Calculated properties

We ran r2SCAN+rVV10 on P42/nmc-phase ZrO₂ whose cation sites are 3.12% Sc and whose anion sites are 1.56% H (cell and ions relaxed to zero stress, single Zr₃₁ScO₆₃H SQS cell) and found that its average QTAIM atomic charge of Sc is 2.11 e, its average QTAIM atomic charge of Zr is 2.69 e, its average QTAIM atomic charge of O is -1.35 e and its average QTAIM atomic charge of H is -0.64 e.
When H loss from cyclo[C(O)CCH₂CH₂CHCCH₂CH₂]* to the surface, giving cyclo[C(O)CCHCH₂CHCCH₂CH₂]* + H*, on Pt(111) is calculated with optB88-vdW//rev-vdW-DF2 (remark: the same calculation in rev-vdW-DF2 missed its lab check), the energy barrier for the surface reaction from the adsorbed initial state is 0.57 eV.
When C on Si's site next to Si on C's site in 4H-SiC in P63mc (4H polytype, charge 0, on the Si site with 4 C at 1.88 to 1.89 Å and the C site with 4 Si at 1.88 to 1.90 Å, atom: Si with 1 C at 1.85 Å and 3 Si at 2.19 to 2.20 Å, part of the defect) is calculated with PBEsol ΔSCF on r2SCAN geometries (remark: such values missed their lab check; the frozen core may make Si's shifts 10 to 20% too large), the Si 2p BE shift referenced to the mean over Si sites in the pristine host is -2.15 eV.
We ran rev-vdW-DF2 with HSE06 band edges on a Cd atom occupying a Zr lattice site in PbZrO₃ in Pbam (using elemental reference phases for the atomic chemical potentials) (remark: not checked against measurements) and found that its formation energy ΔEf with the Fermi level at the center of the bandgap is 7.08 eV and its defect charge state q (EF at midgap) is -2 e.
When SiCl₄(a) → SiCl₃(a) + Cl(a) on Si-terminated t-WSi₂(112) predosed to a coverage of 2.4 O atoms/nm² (1.24 nm² surface supercell) is calculated with optB88-vdW//rev-vdW-DF2 (remark: the same calculation in rev-vdW-DF2 missed its lab check on clean surfaces' barriers; the layer rearranges into a lower form than its reference; the layer has a lower arrangement that the search missed; counts from the reactant's rearranged layer; the top may be too high, as its layer is in a higher form than the reactant's), the energy barrier for the surface reaction from the adsorbed initial state is 0.97 eV.
When a Zn atom (with a share of the trapped electrons; neighbours O at 1.98, 2.06 and 2.13 Å; nearest metal Ga at 2.44 Å; 1.72 Å from the defect) at an O vacancy holding one H (charge -1; as H on metal; the missing O was bonded to 2 Ga and 2 Zn; nearest metals Ga at 1.6 Å, Zn at 1.7 Å, Zn at 2.0 Å, Ga at 2.5 Å and Zn at 3.4 Å) in a-InGaZnO₄ (cooling rate 3 K/ps) is calculated with LAK on r2SCAN geometries (remark: such values missed their lab check; a learned potential made the glass; it may ionize in a larger cell; metals trap two of the electrons, and in HSE06 such forms are almost never as stable as charge +1), the zinc-67 quadrupolar coupling C_Q is 20.9 MHz and the asymmetry parameter of the nuclear quadrupole interaction is 0.11.
When an As interstitial defect in Mg₃CdTe₄ in P4̄3m (ordered compound, μi set to the pure elements) is calculated with r2SCAN+rVV10 with HSE06 band edges (remark: a lower state may be missing; not checked against measurements), the formation energy ΔEf with the Fermi level at the center of the bandgap is 2.50 eV and the defect charge state q (EF at midgap) is 1 e.
We ran r²SCAN on Ta-for-Si substitution at the CSL interface of tetragonal MoSi₂(110) and TiN(111) (Ti-terminated) (most compressed Si site substituted (one solute per 0.71 nm²), 4:9 commensurate cells, misorientation 0.1°, TiN strains 0.9% and 0.6%) (remark: not checked against measurements; an idealized interface, with no sites tried inside the TiN) and found that its E_seg relative to a substitutional site in bulk MoSi₂ (negative if bound) is -0.03 eV.
We ran a mean-field microkinetic model on RPBE//rev-vdW-DF2 (worse than guessing on published processes) on thermal ALD of TaN on N-terminated ε-TaN(101̄1) from TaI₅, then NH₃ (doses: 10 Pa for 2 s then 100 Pa for 10 s, with 5 s purges) (remark: this model missed its lab check; the model lacks some of a nitride's states, so a lack of growth may be false; no growth of TaN; that may be false, as this functional puts deposition too far uphill; not yet steady) and found that its net GPC (N, 200 °C) is 0.00 atoms/nm² and its net GPC (Ta, 200 °C) is 0.00 atoms/nm².
We ran LAK on r2SCAN geometries on an In atom (bonded to 6 O at 2.11 to 2.46 Å) in a-InGaO (In:Ga = 2:1) (quenched structure 4, no defects) (remark: such values missed their lab check, which had only other elements; a learned potential made the glass) and found that its ¹¹⁵In quadrupolar coupling constant C_Q is 257 MHz.
When the first transition state in the aqueous cleavage of the In-O bond of In(OH)2(H2O)-OGa(OH)2(H2O) (a cluster model of an oxide of In, Ga, Zn or Sn, such as IGZO or ITO) by oxalic acid (3 further explicit waters, etchant at 1 mol/L, a path on which the metal first binds the new group; at this point: In-O forms and H transfer) is calculated with B3LYP-D4/C-PCM, the In–O_LG distance (LG: leaving group) is 2.093 Å, the imag. freq. (abs. value) is 78 cm-1, the length of the forming In–O bond is 2.926 Å and the angle between the incoming and leaving groups at the reaction center is 80 °.
When I migration by the interstitial mechanism in RuSi in Pm-3m (at rest I takes a site of Si and pushes that atom out) is calculated with r2SCAN+rVV10 + harmonic transition-state theory on rescaled r2SCAN geometries and vibrations (remark: not checked against measurements; the small cell strains the interstitial, raising its energy; the small cell strains the saddle, raising its energy; one saddle of the network is mostly a move of host atoms, with an assumed prefactor; most of the impurity would be trapped at vacancies, so a measured diffusivity would be lower), the log10 of the diffusion coefficient in m²/s at 100 °C is -32.5, the log10 of the diffusion coefficient in m²/s at 400 °C is -21.4, the log10 of the diffusion coefficient in m²/s at 800 °C is -16.3, the activation energy for diffusion from the Arrhenius slope at 400 °C is 1.84 eV and the log10 of the diffusion pre-exponential factor D0 (m²/s) at 400 °C is -7.7.